{"formula": "a-SiO_x with x = 1.5 (simulation cell: Si44O66)", "case": "one HF molecule, at one cell's bottleneck, in a ring of 7 Si and 5 O atoms, centred 2.16 Å from the nearest atom of the undisturbed glass, closest contact H to O 1.61 Å", "xc": "r2SCAN+rVV10", "remark": "the glass is a bond-switching model", "length of the activated jump [Å]": 5.7, "max net atomic shift over the hop (glass atoms only) [Å]": 0.2, "energy barrier for that single jump from its higher-energy side at coarser settings [eV]": 0.48, "single-hop migration barrier from the deeper site (coarser settings) [eV]": 0.56}
{"formula": "beta-Ga2O3", "case": "pair made of a Be dopant on a Ga site and a Sn dopant on a Ga site (Be(Ga)–Sn(Ga)), ground-state configuration in each charge state", "xc": "DD-r2SCAN", "remark": "not checked against measurements", "relaxation volume in charge state +1 with the Fermi level at the valence band maximum [Å3]": 0.0, "relaxation volume for q = +1, EF at the CBM [Å3]": 7.2}
{"formula": "Rh", "sg": "Fm-3m, cubic", "case": "pair of Ti atoms, each substituting for Rh,, 108-site supercell, pair separation 4.67 Å, lattice-site separation 4.66 Å, 2 common host neighbors", "xc": "RPBE on rescaled r2SCAN geometries", "remark": "the same calculation in r2SCAN missed its lab check on indium's pairs in Cu and Ag; the interaction reaches far, so further shells and periodic images may matter", "Eb (positive if bound) [eV]": -0.079}
{"formula": "ZrCl4 on a GaN(0001) slab with 75% as many F as top Ga atoms", "case": "adsorbed as the whole molecule, 0.95 per square nanometre", "xc": "ωB97M-V//r2SCAN+rVV10", "remark": "not checked against measurements; the slab has an unscreened polarization field; a bond of the surface opens", "adsorption energy E_ads (negative = exothermic) [eV]": -3.16}
{"formula": "Ti5Si3", "sg": "P63/mcm", "case": "Cd migration by the interstitial mechanism", "xc": "optB86b-vdW on r2SCAN geometries", "remark": "not checked against measurements; a structure wasn't relaxed in its final electronic state", "migration energy along [001] [eV]": 1.24, "upper bound on the barrier to 3D long-range migration, Em [eV]": 4.22, "solution energy at the highest saddle point, relative to bulk Cd [eV]": 3.47, "relative energy of the true interstitial configuration, referenced to the most stable configuration with the atom on a host site [eV]": 0.50, "direct interstitial hopping barrier (no intermediate substitutional configuration) [eV]": 0.74}
{"formula": "bare Ge(100), with buckled dimers (p(2×2))", "case": "F atom (bonded to Ge of the surface; F-surface Ge 1.76 Å) of reacted SF4 (split into F2S (on Ge) and 2 × F (on Ge)), coverage 0.78 per nm²", "xc": "r2SCAN ΔSCF on r2SCAN+rVV10 geometries", "remark": "not checked against measurements; other products may be lower", "F 1s binding energy shift with respect to the mean F bonded to S in the free SF4 molecule (4 atoms) [eV]": -5.07, "initial-state term of the F 1s core-level binding-energy shift relative to F with an S neighbour in gaseous SF4, averaged over 4 such atoms [eV]": -2.35, "final-state (screening) contribution to the F 1s binding-energy shift relative to F bonded to S in gaseous SF4, averaged over 4 such atoms [eV]": -2.72}
{"formula": "interstitial C near the interface of SiO2 on 4H-SiC(1-100)", "case": "5.1 Å into the amorphous SiO2 from interface 2, bonded to 1 O + 1 Si at charge +2, bonded to 1 O + 2 Si at charge -2", "xc": "hybrid DFT (HSE06)", "remark": "one site in one model", "spin-only total magnetic moment of the supercell, charge state 0 [μB]": 0.00, "minimum bond length at the C atom (C–O bond), charge state 0 [Å]": 1.214, "IAO atomic charge of C for the defect in charge state 0 [e]": -0.18}
{"formula": "O_i point defect near the interface of a-HfO2 on a-Al2O3", "case": "1.9 Å deep in a-Al2O3 from interface 1, coordination 1 Al + 2 Hf (q = +2), 2 Al + 1 Hf (q = -2)", "xc": "hybrid DFT (HSE06)", "remark": "one site in one model; the glass itself may hold the carrier; the defect moves or rebonds away from this site; not converged with the cell's size; its depth differs with its charge; this method missed its lab check; includes rebonding", "total mass-weighted displacement, +2/0 [amu^½ Å]": 20.5}
{"formula": "bare rutile TiO2(110)", "case": "ordered monolayer of the phosphonic acid C12H11O3P (R-PO(OH)2 → RPO3H* + H*, R = biphenyl-4-yl, H* on a surface anion), 5.23 molecules per nm², 2 per cell", "xc": "optB88-vdW on rev-vdW-DF2 geometries", "remark": "not checked against measurements; sensitive to the slab's thickness; not every molecule is bonded to the surface; protons moved, so the layer isn't quite the equation's product", "energy change per molecule on reaction of the gas with the uncoated surface (negative if energy is released) [eV]": -2.75}
{"formula": "Ni(CH2CHCH2)2(ads) on (Al,Ni)-terminated NiAl(110) with CH3(ads) already present at 6.4 nm⁻²", "case": "surface cell area 0.94 nm²", "xc": "rev-vdW-DF2", "q_Bader(ads) [e]": -0.03, "Δφ on adsorption [eV]": -0.01, "highest-frequency harmonic mode of the adsorbate [cm^-1]": 3110}
{"formula": "monoclinic As2Se3", "sg": "P21/c, monoclinic", "case": "Bi dopant on an As site (Bi(As)), occupying the 4e lattice site, which has 3 selenium nearest neighbours at 2.43 Å on average, with atoms exchanged with the pure elemental phases", "xc": "hybrid DFT (HSE06)", "remark": "not checked against measurements", "defect formation energy at mid-gap [eV]": -0.28, "preferred defect charge q with the electron chemical potential at mid-gap [e]": 0.00, "energy of formation for net charge 0 with the electron chemical potential at the VBM [eV]": -0.28}
{"formula": "RuSi", "sg": "Pm-3m, cubic", "case": "I(i) diffusion, host Si pushed off its site and replaced by I in the relaxed initial state", "xc": "RPBE + harmonic transition-state theory on rescaled r2SCAN geometries and vibrations", "remark": "not checked against measurements; the small cell strains the interstitial, raising its energy; the small cell strains the saddle, raising its energy; one saddle of the network is mostly a move of host atoms, with an assumed prefactor; most of the impurity would be trapped at vacancies, so a measured diffusivity would be lower", "log₁₀ D (D in m²/s) at 100 °C": -30.8, "log₁₀ D (D in m²/s) at 400 °C": -20.5, "log₁₀ D (D in m²/s) at 800 °C": -15.7, "activation energy for diffusion from the Arrhenius slope at 400 °C [eV]": 1.71, "log₁₀[D₀/(m² s⁻¹)] at 400 °C": -7.7}
{"formula": "Rh(CH2CHCH2)(CO)2* → Rh(CH2CHCH2)(CO)* + CO* on CH3-precovered (5.9 nm⁻²) Al/Rh-terminated RhAl(110)", "case": "surface cell area 1.01 nm²", "xc": "RPBE//rev-vdW-DF2", "remark": "the saddle has no imaginary mode on a rigid slab; the reactant is unbound in this method, so this means little", "activation barrier relative to the adsorbed reactant [eV]": 0.32}
{"formula": "α-cristobalite SiO2 cut along the (101) plane and hydroxylated to 4.9 Q³ Si–OH groups per nm²", "case": "etch step (*O)SiF3 + HF(g) + NH3(g) → *OH + NH3(g) + SiF4(g) (HF breaking the last Si-O back bond, with NH3 as the proton's relay), 1.63 nm² surface cell", "xc": "r2SCAN+rVV10", "remark": "this method missed its lab check on barriers; a barrierless path may exist; a higher saddle may lie on the way; a lower path may exist; a proton is already shared or passed in the adsorbed state; the saddle covers only a later part of the step", "Ea (from the adsorbed state) [eV]": 0.72, "maximum energy increase from any state to any later state along the reaction path, counting desorption [eV]": 1.93}
{"formula": "amorphous oxide with a metal composition of In:Ga:Zn = 1:3:6", "case": "O atom (bonded to 1 In, 1 Ga and 1 Zn at 1.84 to 2.16 Å), pristine structure from quench run 7", "xc": "r2SCAN with semicore states", "remark": "such values missed their lab check; a learned potential made the glass", "nuclear quadrupole coupling constant C_Q of ¹⁷O [MHz]": 5.14}
{"formula": "ligand redistribution Ni(CH3)Cl(g) + Al(CH3)3(g) → Ni(CH3)2(g) + Al(CH3)2Cl(g)", "xc": "transition-state theory with Eckart tunneling on ωB97M-V//ωB97X-D3(BJ)", "remark": "not checked against measurements; overstated, as the saddle lies below the reactants", "decadic logarithm of the fraction of reactive collisions in the infinite-pressure limit at 100 °C": -1.1, "decadic logarithm of the fraction of reactive collisions in the infinite-pressure limit at 200 °C": -1.9, "decadic logarithm of the fraction of reactive collisions in the infinite-pressure limit at 300 °C": -2.4, "decadic logarithm of the fraction of reactive collisions in the infinite-pressure limit at 400 °C": -2.7}
{"formula": "a-SiO_x with x = 1.75 (simulation cell: Si40O70)", "case": "reaction Si-Si + HCl → Si-Cl + H-Si of one molecule with one Si-Si bond, low-product site with a 2.3 Å Si–Si bond, target Si bound to 3 O and 1 Si, leaving Si bound to 3 O and 1 Si inclined at 110°, 110° and 111° to the bond", "xc": "rev-vdW-DF2 on r2SCAN+rVV10 geometries", "remark": "not checked against measurements; the glass is a bond-switching model", "relative energy ΔE of the reactant complex (free gas + empty glass = 0) [eV]": -0.40}
{"formula": "zinc-blende SiGe", "case": "pair made of a P dopant on a Si site and the Ge vacancy (P(Si)–V(Ge)), atomically ordered alloy, net magnetization 0 μB/cell (q = -1), 1 μB/cell (q = -2)", "xc": "DFT (r2SCAN)", "remark": "the same atoms are lower as another defect; one charge would lose its carrier to a band; this method missed its lab check", "(-1/-2) double acceptor level above the valence band [eV]": 0.82, "(-1/-2) double acceptor level below the conduction band [eV]": -0.04}
{"formula": "baddeleyite-type HfO2", "case": "pair made of a Si dopant on a Hf site and a Ti dopant on a Hf site (Si(Hf)–Ti(Hf)), charge -1, spin 1/2, about C1 symmetry, nucleus: Si with 4 O at 1.65 to 1.73 Å and 1 Ti at 2.83 Å, part of the defect, 2.83 Å from the atom with the most spin", "xc": "DD-PBE0 on HSE06 geometries", "atomic spin population (Voronoi partitioning) [electrons]": 0.001}
{"formula": "otherwise clean Si0.25Ge0.75(001)-2×1", "case": "band of the Si-Cl stretch of Cl bonded to Si (one mode per cell) at the reacting site before the step Cl* + H* → HCl(g) (at neighbouring atoms of two dimers in one row (Si-Cl and Si-H)), cell area 2.5 nm²", "xc": "DFT (PBEsol)", "remark": "not checked against measurements; rough, from few k-points", "in-plane IR intensity per cell (x + y) [km/mol]": 24}
{"formula": "ZrB2", "sg": "P6/mmm, hexagonal", "case": "Si dopant on a Zr site (Si(Zr))", "xc": "RPBE on r2SCAN geometries", "remark": "not checked against measurements; may not be converged with the cell's size", "solution energy of Si relative to bulk Si and bulk Zr [eV]": 5.86}
{"formula": "reaction Ru(dmpd)2* → Ru(CH3C(CH)CHC(CH2)CH3)(dmpd)* + H* on Ru(10-15) precovered with 1.2 dmpd per nm²", "case": "1.69 nm² cell, dmpd: 2,4-dimethylpentadienyl", "xc": "optB88-vdW//rev-vdW-DF2", "remark": "the same calculation in rev-vdW-DF2 missed its lab check on clean surfaces' barriers; an adsorbed state may be short-lived", "activation barrier relative to the adsorbed reactant [eV]": 0.32}
{"formula": "gas-phase reaction Ti(CH3O)I3 + CH3OH → Ti(CH3O)2I2 + HI", "xc": "ωB97X-D3(BJ)", "bond length r(Ti–I) (reactant 1, reacting bond) [Å]": 2.52, "Mayer bond order of the reacting Ti-I bond in the first reactant": 1.20, "Hirshfeld atomic charge on titanium in reactant 1 [e]": 0.31, "d(H–O) of the reacting bond in the second reactant [Å]": 0.96, "Mayer bond order of the reacting H-O bond in the second reactant": 0.98}
{"formula": "elementary step CoH(PF3)4(ads) + H(ads) → Co(PF3)4(ads) + H2(ads) on Si-terminated CoSi2(111) at a precoverage of 8.1 H nm⁻²", "case": "surface cell area 1.49 nm²", "xc": "RPBE//rev-vdW-DF2", "remark": "the layer has a lower arrangement that the search missed; the clean surface's cell may differ in width; the clean surface's value is doubtful; further bonds break past the saddle", "transition-state destabilization relative to the clean surface, both energies referenced to the gas (positive = less stable) [eV]": -0.38}